Simulation summary

compound, space group, case, method, remark, substitution energy E_sub [eV]
Sc3PtAu2In3, P31m, "Zn substitutional on In, 1 out of 9", PET-OMat-S (machine-learned potential), -, 0.1
In2AlSb3, Cmc21, "Ge substitutional on Al, 1 out of 4", HSE, doubtful: it includes the strain energy of another functional's geometry, 0.4
HfZr5N5, P-1, "Nb substitutional on Zr (site 3 of 3), 1 out of 15", SevenNet-l3i5 (machine-learned potential), -, 1.2
Ba2GaSn6, Fm-3m, "Al substitutional on Ga, 1 out of 4", GGA-PBEsol, -, 0.2
SrRuIrSi2, I-4m2, "Ag substituting for Ru, 1 in 5", GGA-PBEsol, -, 1.4
MgCo2V2O8, C2/m, "Ge substitutional on vanadium, 1 out of 4", r²SCAN, -, 3.6
Nb4Cr4CN3, Amm2, "Cl substitutional on N (site 2 of 2), 1 out of 6", DFT-LDA, doubtful: it includes the strain energy of another functional's geometry, 4.7
BeZn5S3Se3, Cm, "As substitutional on S (site 2 of 3), 1 out of 9", PET-OMat-S (machine-learned potential), -, 1.9